Calculated properties

With r2SCAN ΔSCF on r2SCAN+rVV10 geometries, we obtain for a surface O atom (bonded to 2 Zr, and to Zr of the adsorbate; 0.6 Å below the adsorbate-free surface's top heavy atom; one of 2 alike) beside the adsorbed product of the step O-H* + Zr(NEtMe)4 → O-Zr(NEtMe)3* + HNEtMe on hydroxylated monoclinic ZrO2(001) surface (7.5 bridging OH/nm²) (0.93 nm⁻² coverage) (remark: its lab check passed, but had no case like this; the product may have lower forms) a binding energy Eb of the oxygen 1s level with respect to the vacuum level of the surface without adsorbates (calibrated to one measured line) of 534.65 eV, an O 1s binding energy shift relative to the substrate peak of -0.37 eV, an O 1s core-level shift excluding final-state screening, relative to the same line of the substrate of -0.39 eV and a screening component of the substrate-referenced oxygen 1s binding-energy shift of 0.02 eV.

With r2SCAN ΔSCF on r2SCAN+rVV10 geometries, we obtain for a surface O atom (bonded to H and Ti, and to Ti of the adsorbate; donating an H bond to O; 0.3 Å above the adsorbate-free surface's top heavy atom) beside the adsorbed product of the step O-Ti(OtBu)3* + H2O → O-Ti(OH)(OtBu)2* + tBuOH (earlier: Ti(OtBu)4 binds at O-H and loses OtBu as tBuOH) on hydroxylated (001) surface of anatase TiO2 with 4.7 terminal OH groups per nm² (0.78 nm⁻² coverage) (remark: its lab check passed, but had no case like this; the real surface's full reconstruction is left out; the product may have lower forms) a binding energy Eb of the oxygen 1s level with respect to the vacuum level of the surface without adsorbates (calibrated to one measured line) of 536.90 eV, an O 1s binding energy shift relative to the substrate peak of 1.24 eV, an O 1s core-level shift excluding final-state screening, relative to the same line of the substrate of 0.12 eV and a screening component of the substrate-referenced oxygen 1s binding-energy shift of 1.12 eV.

Calculations on an O atom (bonded to 2 O) of intact adsorbed O3 on fluorinated monoclinic HfO2(-111), with 18.3 F per nm² (coverage 0.76 per nm²) with r2SCAN ΔSCF on r2SCAN+rVV10 geometries (remark: its lab check passed, but had no case like this; the surface is metastable, as it has a lower form; less sure, as electrons probably drifted into a level that the hole pulls down; functionals disagree widely) yield a binding energy Eb of the oxygen 1s level with respect to the vacuum level of the surface without adsorbates (calibrated to one measured line) of 545.13 eV, an O 1s binding energy shift relative to the substrate peak of 7.29 eV and a screening component of the substrate-referenced oxygen 1s binding-energy shift of -0.30 eV.

Calculations on a surface O atom (bonded to H and Si, and to Cr of the adsorbate; donating an H bond to O; 0.3 Å below the adsorbate-free surface's top heavy atom) beside the adsorbed product of the step Cr(CO)6 → Cr(CO)5* + CO on OH-terminated α-cristobalite SiO2(101) bearing 4.9 single Si–OH groups per square nanometer (0.61 nm⁻² coverage) with PBEsol ΔSCF on r2SCAN+rVV10 geometries (remark: its lab check passed, but had no case like this; the product may have lower forms) yield a binding energy Eb of the oxygen 1s level with respect to the vacuum level of the surface without adsorbates (calibrated to one measured line) of 538.78 eV and an O 1s binding energy shift relative to the substrate peak of 0.84 eV.

Calculations on a surface O atom (bonded to 2 Al; 2.7 Å below the adsorbate-free surface's top heavy atom) beside reacted OH (turned into H2O (with H from the slab, on Al)) on amorphous Al2O3 surface at a coverage of 7.2 OH per nm² (0.90 nm⁻² coverage) with PBEsol ΔSCF on r2SCAN+rVV10 geometries (remark: its lab check passed, but had no case like this; one small patch, and a learned potential made the glass; the surface is metastable, as it has a lower form; other products may be lower; less sure, as electrons probably drifted into a level that the hole pulls down; about the mean of a spin-split line) yield a binding energy Eb of the oxygen 1s level with respect to the vacuum level of the surface without adsorbates (calibrated to one measured line) of 535.56 eV and an O 1s binding energy shift relative to the substrate peak of -0.48 eV.

Calculations on an O atom (in C4H12O4Ti; bonded to C and Ti; accepting an H bond from O) of reacted Ti(OMe)4 (turned into C4H13O5Ti (with OH from the slab, on Si)) on (OH + H)/Si(100)-(2×1) (one pair per dimer, all OH on one side of the row) (0.85 nm⁻² coverage) with HSE06 ΔSCF on r2SCAN+rVV10 geometries (remark: its lab check passed, but had no case like this; the surface is metastable, as it has a lower form; other products may be lower) yield a binding energy Eb of the oxygen 1s level with respect to the vacuum level of the surface without adsorbates (calibrated to one measured line) of 535.65 eV.